DFT results

With LDA, we obtain for the point defect V_Ga⁰ (12-fold site) in IrGa₂ (P6̄2m) (supercell of 27 atoms) a D(E) averaged from about 0.4 eV below to about 0.4 eV above E_F of 0.349 states/eV per atom.
Calculations on the point defect Cr_Se⁰ in CrAsSe (Pca2₁) (supercell of 24 atoms) with PBEsol (remark: doubtful) yield an average outward displacement of the defect's nearest neighbors of -0.405 Å and a max. displacement of host atoms of 1.304 Å.
With r2SCAN+D3(BJ)-ATM, we obtain for the point defect B_Si in Ag₂ZnSiS₄ (Pmn2₁) (on 1 of 4 sublattice sites) a substitutional energy of 1.76 eV.
With rev-vdW-DF2, we obtain for the (0 1 0) face of Cu₂CdSiSe₃Te (Cm) (t_film = 12.3 Å) a VBM depth below vacuum of 5.45 eV.
Calculations on the point defect Au_Ag⁰ (next to 4 Ag, 6 Au and 2 Sn) in Au₅Ag₆Sn (Immm) (36-atom cell, chemical potentials of the pure elements) with LDA (remark: doubtful: it includes the strain energy of another functional's geometry) yield a formation enthalpy of -0.02 eV.
With HSE06, we obtain for the (112̄0) face of potassium hexafluorophosphate (R3̄) (t_film = 11.0 Å) (remark: doubtful) an electron affinity of 1.27 eV.
Calculations on Cr2PtRh5 (P4/mmm) (far pair) with LDA yield a D(E) averaged from about 0.4 eV below to about 0.4 eV above E_F of 1.057 states/eV per atom, a spin polarization near the Fermi level of 38.36 %, a net spin magnetization integrated over the cell of 5.541 μB and a highest spin magnetic moment among all atomic sites of 1.721 μB.
With PET-OMat-S (machine-learned potential), we obtain for Co₄ZnGa₃ (P4/mmm) a mean atomic volume of 11.9 A^3/atom.